HISS run on yttrium scandium germanide YScGe4 in P2/c finished: density of electronic states g(E) within roughly 0.4 eV on either side of the Fermi level = 0.309 states/eV per atom